Calculated properties

DFT (r2SCAN) predicts that an extra He atom in amorphous WSi2 (in one cell, at the most stable site, with nearby atoms Si 2.55, Si 2.64, Si 2.68, Si 2.69, Si 2.71, Si 2.73, Si 2.75, W 2.96, W 3.39, W 3.41, W 3.44, W 3.45, W 3.55, W 3.61, W 3.76 Å away) (remark: a most stable site has a host atom moved to another place, and a lower one may have been missed; a learned potential made the glass) has a vibrational frequency of He in the fixed host (lowest of three modes) of 330 cm⁻¹, a vibrational frequency of He in the fixed host (middle of three modes) of 427 cm⁻¹ and a vibrational frequency of He in the fixed host (highest of three modes) of 455 cm⁻¹.